First-principles data

Crystal	Symmetry	Case	Method	Linear thermal expansion coefficient at 300 K from molecular dynamics with a DFT-corrected potential [10⁻⁶/K]
TaVO5	Cmcm	temperature: 1200	PET-MAD corrected by r²SCAN, by classical dynamics at 300 K	-4.0
TiSi₅O₁₂	#82	temperature: 1200	PET-MAD corrected by r²SCAN, by classical dynamics at 300 K	-8.6
BeV2O6	I4/mmm	temperature: 800	PET-OMAD corrected by PBEsol, by classical dynamics at 300 K	-13.1